| Crystal | Symmetry | System | Theory | Remark | Result |
|---|---|---|---|---|---|
| ZrGeO4 | R-3m | +2.4% shear strain between [1-100] and [0001] | r²SCAN | - | energy relative to the unstrained cell 0.730 meV/atom; shear stress 0.371 GPa |
| monoclinic GaAl5PSb4As | Pm | +1.5% equibiaxial strain in (100), other strain components zero | PET-OMat-S (machine-learned potential) | - | energy relative to the unstrained cell 4.968 meV/atom; mean in-plane stress, positive in tension 1.875 GPa |
| Pt4SSe4Te3 | P3m1 | -1.5% biaxial strain in the (0001) plane | PBE+D3(BJ) | - | energy relative to the unstrained cell 5.355 meV/atom; mean in-plane stress, positive in tension -2.783 GPa |
| Zr3Nb3C2N4 | P4mm | +3% biaxial strain in the (001) plane | GGA-PBE | doubtful | energy relative to the unstrained cell 38.33 meV/atom |
| Ni3Cu2Al5 | P4/mmm | +1.5% uniaxial strain along [110] | GGA-PBEsol | doubtful | energy relative to the unstrained cell 1.550 meV/atom |
| orthorhombic PZT 50/50 | Amm2 | +2% [010] uniaxial strain, lateral dimensions fixed | PET-OMat-S (machine-learned potential) | - | energy relative to the unstrained cell 3.545 meV/atom; uniaxial stress, positive in tension 3.841 GPa |
| Ruddlesden-Popper Sr2MoO4 | - | +2.4% [110] uniaxial strain, lateral dimensions fixed | PET-MAD-S 1.6 (machine-learned potential) | - | energy relative to the unstrained cell 4.865 meV/atom; uniaxial stress, positive in tension 4.441 GPa |
| monoclinic In6P5Sb | Cm | +0.5% strain applied along the [100] axis | PET-OMAD-S (machine-learned potential) | - | energy relative to the unstrained cell 0.105 meV/atom; uniaxial stress, positive in tension 0.260 GPa |
| monoclinic Co3Ni2Si10 | C2/m | +3% [010] uniaxial strain, lateral dimensions fixed | GGA-PBE | doubtful | energy relative to the unstrained cell 9.619 meV/atom |
| ZnSc2O4 spinel | - | +2% equibiaxial strain in (001), other strain components zero | r²SCAN+D3(BJ) | - | energy relative to the unstrained cell 10.65 meV/atom; mean in-plane stress, positive in tension 6.957 GPa |
| Mg4TiSnO8 | F-43m | +4.5% shear strain between [110] and [001] | CHGNet 0.3.0 (machine-learned potential) | - | energy relative to the unstrained cell 3.893 meV/atom; shear stress 2.602 GPa |
| tetragonal Li6SiWTe8 | P-42m | (001)-plane biaxial strain: -1.6% | PET-MAD-S 1.6 (machine-learned potential) | - | energy relative to the unstrained cell 0.984 meV/atom; mean in-plane stress, positive in tension -0.277 GPa |